r2SCAN+rVV10 predicts that tetragonal Ga₅AgTe₈ (space group P4̄2m) has a calculated band gap of 0.59 eV.
HSE06 hybrid DFT predicts that monoclinic Ag₂Pd₈Fe (space group C2/m) has a calculated band gap of 0.00 eV.
GW (G₀W₀@r2SCAN) gives trigonal HfZnN₂ (space group P3m1) a calculated band gap of 3.37 eV.
HSE06 hybrid DFT gives orthorhombic Y₄LaSe₆ (space group Cmcm) a calculated band gap of 0.00 eV.
HSE06 hybrid DFT predicts that trigonal PdRhCo (space group P3m1) has a calculated band gap of 0.00 eV.
HSE06 hybrid DFT predicts that orthorhombic LiRb₂BrF₆ (space group Pmmn) has a calculated band gap of 5.04 eV.
HSE06 hybrid DFT predicts that tetragonal Sn₄TeSe₄ (space group I4/m) has a calculated band gap of 0.00 eV.
r2SCAN+rVV10 gives monoclinic Y₂NdTl₃Se₆ (space group C2/m) (remark: 4f levels left out) a calculated band gap of 1.41 eV.
HSE06 hybrid DFT gives Tl2AgZnF6 (space group I4/mmm) a calculated band gap of 2.12 eV.
HSE06 hybrid DFT gives BaSr2O3 (space group P-3m1) a calculated band gap of 4.15 eV.
r2SCAN meta-GGA predicts that rhombohedral AcCu₃Cs₂F₁₂ (space group R3̄m) has a calculated band gap of 0.00 eV.
HSE06 hybrid DFT predicts that monoclinic SiC₃H₉Cl (space group P2₁/m) has a calculated band gap of 7.31 eV.